formula & space group & system & functional & remark & result \\
\hline
ZrW3TiC5 & R3m & +2.4% biaxial strain in the (0001) plane & DFT-PBEsol & doubtful & energy difference ΔE with respect to the unstrained lattice 19.39 meV per atom \\
Cd4ZnSe4Te & R3m & +2% uniaxial strain along [0001] & Stillinger-Weber (force field) & - & energy difference ΔE with respect to the unstrained lattice 2.579 meV per atom; tension-positive uniaxial stress 1.507 GPa \\
spinel zinc gallium oxide & - & +2.4% uniaxial strain along [111] & GFN1-xTB (tight binding) & - & energy difference ΔE with respect to the unstrained lattice 2.545 meV per atom; tension-positive uniaxial stress 2.947 GPa \\
MgZn4O5 & I-4m2 & +3% biaxial strain in the (110) plane & rigid-ion Morse (force field) & - & energy difference ΔE with respect to the unstrained lattice 4.036 meV per atom; average in-plane stress (tensile positive) 1.659 GPa \\
ordered GaTe$_{0.5}$Se$_{0.5}$ & #187 & -2.4% uniaxial strain along [11-20] & SevenNet-0+D3(BJ) (machine-learned potential) & - & energy difference ΔE with respect to the unstrained lattice 2.407 meV per atom; tension-positive uniaxial stress -1.200 GPa \\
KLaZr2O6 & Pmma & +1.5% biaxial strain in the (001) plane, other dimensions held & DFT-PBE & - & energy difference ΔE with respect to the unstrained lattice 6.086 meV per atom; average in-plane stress (tensile positive) 4.785 GPa \\
NiAl7 & Cmmm & -2% uniaxial strain along [100] & EAM (force field) & - & energy difference ΔE with respect to the unstrained lattice 1.672 meV per atom; tension-positive uniaxial stress -1.595 GPa \\
ordered AlP$_{0.5}$As$_{0.25}$Sb$_{0.25}$ & #25 & -1% uniaxial strain along [010] & DFT-PBEsol & - & energy difference ΔE with respect to the unstrained lattice 0.799 meV per atom; tension-positive uniaxial stress -1.082 GPa \\
Cu$_{2}$ZnGeTe$_{4}$ & #82 & +1.6% biaxial strain in the (001) plane & AM05 & - & energy difference ΔE with respect to the unstrained lattice 2.919 meV per atom; average in-plane stress (tensile positive) 1.087 GPa \\
ordered KTa$_{0.5}$Nb$_{0.5}$O$_{3}$ & #123 & +5.4% shear strain between [001] and [100] & PET-OMAD-S (machine-learned potential) & - & energy difference ΔE with respect to the unstrained lattice 10.55 meV per atom; shearing stress 4.981 GPa \\
AlBNP & #8 & -0.5% uniaxial strain along [001] & DFT-r2SCAN & - & energy difference ΔE with respect to the unstrained lattice 0.219 meV per atom; tension-positive uniaxial stress -1.191 GPa \\
HfCoNiSi2 & I-4m2 & +3.6% biaxial strain in the (110) plane & PET-OMat-S (machine-learned potential) & - & energy difference ΔE with respect to the unstrained lattice 35.05 meV per atom; average in-plane stress (tensile positive) 11.06 GPa \\
LaCeBr$_{6}$ & #174 & +1.5% uniaxial strain along [0001] & MACE-MPA-0 (machine-learned potential) & - & energy difference ΔE with respect to the unstrained lattice 0.564 meV per atom; tension-positive uniaxial stress 0.383 GPa \\
AgCuAl & #44 & +3% uniaxial strain along [001], other dimensions held & MACE-MPA-0 (machine-learned potential) & - & energy difference ΔE with respect to the unstrained lattice 4.830 meV per atom; tension-positive uniaxial stress 3.335 GPa \\
Ge$_{2}$SiN$_{4}$ & #6 & -1% uniaxial strain along [010] & PET-OMAD-S (machine-learned potential) & - & energy difference ΔE with respect to the unstrained lattice 1.458 meV per atom; tension-positive uniaxial stress -3.942 GPa \\
ordered In$_{0.75}$Ga$_{0.25}$N & #6 & -1% biaxial strain in the (010) plane & GFN1-xTB (tight binding) & - & energy difference ΔE with respect to the unstrained lattice 1.444 meV per atom; average in-plane stress (tensile positive) -1.446 GPa \\
ordered Ge$_{0.125}$Si$_{0.875}$ & #160 & -1.5% biaxial strain in the (0001) plane & MACE-MPA-0 (machine-learned potential) & - & energy difference ΔE with respect to the unstrained lattice 5.734 meV per atom; average in-plane stress (tensile positive) -3.008 GPa \\
trigonal Se & P3221 & -2.25% uniaxial strain along [11-20], other dimensions held & r2SCAN+rVV10 & - & energy difference ΔE with respect to the unstrained lattice 1.247 meV per atom; tension-positive uniaxial stress -0.587 GPa \\
In3GaP3As & Pmm2 & -2.4% biaxial strain in the (001) plane & DFT-PBEsol & - & energy difference ΔE with respect to the unstrained lattice 9.052 meV per atom; average in-plane stress (tensile positive) -2.447 GPa \\
ordered Al$_{0.25}$In$_{0.5}$Ga$_{0.25}$As & #111 & +1.6% uniaxial strain along [001] & SevenNet-l3i5 (machine-learned potential) & - & energy difference ΔE with respect to the unstrained lattice 1.141 meV per atom; tension-positive uniaxial stress 0.879 GPa \\
CdZnSSe & Pmm2 & +1% biaxial strain in the (010) plane & Stillinger-Weber (force field) & - & energy difference ΔE with respect to the unstrained lattice 1.990 meV per atom; average in-plane stress (tensile positive) 1.342 GPa \\
C54 titanium disilicide & - & +3% biaxial strain in the (010) plane, other dimensions held & SevenNet-l3i5 (machine-learned potential) & - & energy difference ΔE with respect to the unstrained lattice 29.64 meV per atom; average in-plane stress (tensile positive) 10.17 GPa \\
Sb$_{3}$AsSe$_{3}$ & #160 & -2.4% uniaxial strain along [1-100] & DFT (LDA) & - & energy difference ΔE with respect to the unstrained lattice 1.523 meV per atom; tension-positive uniaxial stress -0.687 GPa \\
BiSbSTe2 & - & sheet, -0.5% biaxial strain in its plane & revPBE & - & energy difference ΔE with respect to the unstrained lattice 0.423 meV per atom; average in-plane stress σ$_{2D}$ (+ tensile, − compressive) -0.427 N/m \\